Calculated properties

Calculations on Sr2ZrPbO6 (Amm2) (on the lattice of Sr2ZrTiO6) with PBE0 yield a computed band gap Eg of 3.6 eV. Calculations on monoclinic Al2Ga2N3As (Pm, no. 6) (+2% strain applied along the [100] axis) with DFT-PBEsol yield a volume per atom of 14 Å3/atom. Calculations on orthorhombic Al2NiPt (Pmn21, no. 31) (-1% (100) biaxial strain) with DFT-PBEsol yield a density of states within about 0.2 eV of the Fermi energy of 0.345 states/eV per atom, an energy relative to the unstrained structure of 1.806 meV per atom and an average in-plane stress (tensile positive) of -2.237 GPa. With DFT-PBE, we obtain for trigonal ordered Ga0.5Al0.5As (P3m1, no. 156) (at 1 GPa) an electron effective mass of 0.06 m_e. With DFT-PBEsol, we obtain for Mn2PtPdNi4 (Pmmm) a lattice parameter a of 3.625 angstrom, a unit-cell parameter b of 3.653 angstrom, a lattice parameter c of 7.279 angstrom, a crystallographic density Dx of 11.13 g/cc and an average nearest-neighbor distance ⟨dNN⟩ of 2.567 angstrom. Calculations on In4GaP3As2 (R3m) (+2.4% biaxial strain in the (0001) plane) with DFT-PBEsol yield an energy relative to the unstrained structure of 10.87 meV per atom and an average in-plane stress (tensile positive) of 2.829 GPa. With DFT-PBE, we obtain for MnCu2In (Fm-3m) a bulk elastic modulus of 103 GPa. With DFT (LDA), we obtain for BaCuTeF (P4/nmm) a lowest zone-centre optic mode frequency (negative when imaginary) of -36.92 1/cm. With LAK, we obtain for tetragonal Ta3CaPb2O9 (P4/mmm, no. 123) (remark: doubtful: it includes the strain energy of another functional's geometry) a formation enthalpy of -2.6 eV/atom. With PBE+U, we obtain for rhombohedral Ni3PbCs4F12 (R-3m, no. 166) a formation enthalpy of -2.7 eV/atom. Calculations on hexagonal SnP (P-6m2, no. 187) with PBE+D3(BJ) yield a density of states within about 0.2 eV of the Fermi energy of 0.386 states/eV per atom, an avg. Fermi velocity vF of 10.61 10⁵ m/s and an energy per atom referenced to the I4mm structure of 181.8 meV per atom. Calculations on AuHgPbAs2 (Cm) with PET-MAD-S 1.6 (machine-learned potential) yield a volume per atom of 25 Å3/atom.